First-principles data

PBE predicts that hexagonal WS₂ (P6₃/mmc, no. 194) has a density of 6.29 g/cm³, an energy above competing phases of -833 meV/atom and a cohesive energy of 5.67 eV/atom. As measured, WS2 (hexagonal, P63/mmc) has a density of 7.5 g/cm³ (298 K).